PBEsol on r²SCAN geometries gives solute Ge atoms in zirconium (Zr) (P6$_3$/mmc) (remark: the same calculation in r2SCAN missed its lab check on differences between solutes) an equilibrium activation energy for diffusion by the vacancy mechanism, relative to its most stable site of 3.13 eV.

RPBE on r²SCAN geometries gives solute Be atoms in niobium metal (Nb) (Im-3m) (remark: the same calculation in r2SCAN missed its lab check on differences between solutes) an equilibrium activation energy for diffusion by the vacancy mechanism, relative to its most stable site of 3.12 eV.

PBEsol on r²SCAN geometries gives solute Be atoms in molybdenum (Mo) (Im-3m) (remark: the same calculation in r2SCAN missed its lab check on differences between solutes) an equilibrium activation energy for diffusion by the vacancy mechanism, relative to its most stable site of 4.21 eV.

PBEsol on r²SCAN geometries gives solute Sc atoms in tantalum metal (Ta) (Im-3m) (remark: the same calculation in r2SCAN missed its lab check on differences between solutes) an equilibrium activation energy for diffusion by the vacancy mechanism, relative to its most stable site of 3.54 eV.

optB86b-vdW on r²SCAN geometries predicts that solute Sb atoms in tungsten (W) (Pm-3n) (remark: the same calculation in r2SCAN missed its lab check on differences between solutes) has an equilibrium activation energy for diffusion by the vacancy mechanism, relative to its most stable site of 5.88 eV.

RPBE on r²SCAN geometries predicts that solute Cr atoms in osmium (Os) (P6$_3$/mmc) (remark: the same calculation in r2SCAN missed its lab check on differences between solutes) has an equilibrium activation energy for diffusion by the vacancy mechanism, relative to its most stable site of 5.93 eV.

DFT-r2SCAN gives solute Cd atoms in gold (Au) (Fm-3m) (remark: this method missed its lab check on differences between solutes) an equilibrium activation energy for diffusion by the vacancy mechanism, relative to its most stable site of 0.87 eV.

DFT-r2SCAN gives solute Os atoms in iridium (Ir) (Fm-3m) (remark: this method missed its lab check on differences between solutes) an equilibrium activation energy for diffusion by the vacancy mechanism, relative to its most stable site of 4.85 eV.

optB86b-vdW on r²SCAN geometries predicts that solute Cd atoms in rhenium (Re) (P6$_3$/mmc) (remark: the same calculation in r2SCAN missed its lab check on differences between solutes) has an equilibrium activation energy for diffusion by the vacancy mechanism, relative to its most stable site of 4.77 eV.

optB86b-vdW on r²SCAN geometries gives solute Rh atoms in titanium (Ti) (P6$_3$/mmc) (remark: the same calculation in r2SCAN missed its lab check on differences between solutes; this route is in doubt) an equilibrium activation energy for diffusion by the vacancy mechanism, relative to its most stable site of 2.65 eV.

RPBE on r²SCAN geometries predicts that dissolved Ta in Hf (P63/mmc) (remark: the same calculation in r2SCAN missed its lab check on differences between solutes) has an equilibrium activation energy for diffusion by the vacancy mechanism, relative to its most stable site of 3.19 eV.

PBEsol on r²SCAN geometries predicts that solute K atoms in aluminum (Al) (Fm-3m) (remark: the same calculation in r2SCAN missed its lab check on differences between solutes) has an equilibrium activation energy for diffusion by the vacancy mechanism, relative to its most stable site of 0.82 eV.